Simulation summary

Compound; Symmetry; Case; Method; Remark; Result
NaLa2FeO6; R-3; -; HSE06; without LO-TO splitting; highest phonon wavenumber at q = 0 (without LO–TO splitting) 686 cm⁻¹
Mg2H2O3; P-3m1; uniaxial strain ∥ [11-20]: -1%; HSE06+D3; without LO-TO splitting; highest phonon wavenumber at q = 0 (without LO–TO splitting) 3988 cm⁻¹
Ti3Cd2; R-3m; in the unit cell of Ti3Al2; PBEsol; -; lowest zone-centre optic mode frequency (negative when imaginary) 126.1 cm⁻¹
W10AgAu; C2/m; in the unit cell of Ta10AgAu; MACE-MPA-0 (machine-learned potential); -; lowest zone-centre optic mode frequency (negative when imaginary) 22.20 cm⁻¹
CdO; I4/m; uniaxial strain ∥ [100]: +2.4%; PET-OMAD-S (machine-learned potential); -; "strain energy 1.373 meV atom⁻¹; tension-positive uniaxial stress 1.058 GPa"
Cu2InGaS4; I-4; uniaxial strain ∥ [110]: +1.5%; r2SCAN; -; theoretical band-gap energy 0.76 eV
MgSrPdAg; R3m; -; TM; -; theoretical band-gap energy 0.00 eV
Hf3TiP4; P3m1; at p = 7.5 GPa; PBEsol; -; DOS near EF (about ±0.2 eV) 0.253 states/eV per atom
Sc5C3N; P63mc; -; r2SCAN; -; average volume per atom 15.6 Å^3/atom
Na4H3F; I4/mmm; -; SevenNet-0 (machine-learned potential); without LO-TO splitting; highest phonon wavenumber at q = 0 (without LO–TO splitting) 757 cm⁻¹
Sr3ZrAl2O9; P-3m1; -; LDA; -; DOS near EF (about ±0.4 eV) 0.553 states/eV per atom
W6PtAl; Pm-3; on the lattice of Nb6PtAl; r2SCAN; -; theoretical band-gap energy 0.00 eV